Simulation summary

| Crystal | Space group | Theory | Result | observed |
|---|---|---|---|---|
| Li4RhO4 | P-1 | r²SCAN | Curie point 12 K; T_ord (mean field) 63 K; θCW 63 K; magnon bandwidth 77 meV; spin-wave stiffness constant D 13 meV Å²; exchange stiffness parameter 0.06 pJ/m | - |
| FeAuTe4 | C2/m | r²SCAN | Curie point 237 K; T_ord (mean field) 298 K; θCW 298 K; spin-wave stiffness constant D 397 meV Å²; exchange stiffness parameter 2.8 pJ/m | - |
| Nb2Co3Rh3 | Pmmm | r²SCAN | Curie point 286 K | - |
| FeTa4S8 | P6_3/mmc, #194 | r²SCAN | Curie point 154 K; T_ord (mean field) 185 K; θCW 185 K; magnon bandwidth 45 meV | - |
| Ti3FePd2Al3 | P-62m, #189 | r²SCAN | Curie point 342 K; T_ord (mean field) 452 K; θCW 452 K; magnon bandwidth 364 meV | - |
| Ba3Ru2TaO9 | P6_3/mmc, #194 | r²SCAN | Curie point 39 K; T_ord (mean field) 55 K; θCW 55 K; magnon bandwidth 77 meV | - |
| Ag3GeBr2F6 | C2/m, #12 | r²SCAN | Curie point 25 K; T_ord (mean field) 32 K; θCW 32 K; magnon bandwidth 36 meV; spin-wave stiffness constant D 169 meV Å²; exchange stiffness parameter 0.24 pJ/m | - |
| CoMnN2 | R3m | r²SCAN | Curie point 589 K; T_ord (mean field) 960 K; θCW -1460 K; magnon bandwidth 349 meV | - |
| Ba2AgIrO6 | Fm-3m, #225 | r²SCAN | Curie point 145 K; T_ord (mean field) 288 K; θCW 18 K | - |
| Cs2AgF4 | I4/mmm | r²SCAN | Curie point 66 K | Cs2AgF4 (layered perovskite): Curie temperature 13.95 K (magnetic susceptibility) |
| Ca3CuRhO6 | C2/c, #15 | r²SCAN | Curie point 48 K; T_ord (mean field) 85 K; θCW -39 K; magnon bandwidth 71 meV | - |
| Rb2LiEuI6 | Fm-3m, #225 | r2SCAN+U | Curie point 8.4 K; T_ord (mean field) 11 K; θCW 11 K; magnon bandwidth 1.7 meV | - |
| Zr3Mn2Cu | P4/mmm | r²SCAN | Curie point 1030 K; T_ord (mean field) 1290 K; θCW 1290 K; magnon bandwidth 400 meV; spin-wave stiffness constant D 1080 meV Å²; exchange stiffness parameter 18 pJ/m | - |
| Ba2ZnFeO6 | Fm-3m, #225 | r²SCAN | Curie point 109 K; T_ord (mean field) 117 K; θCW 117 K; magnon bandwidth 17 meV | - |
| Cs3Rb2UO6 | C2/m, #12 | r²SCAN | Curie point 16 K; spin-wave stiffness constant D 112 meV Å²; exchange stiffness parameter 0.17 pJ/m | - |
| FeTi3Te6 | R-3 | r²SCAN | Curie point 232 K; T_ord (mean field) 269 K; θCW 269 K; magnon bandwidth 92 meV | - |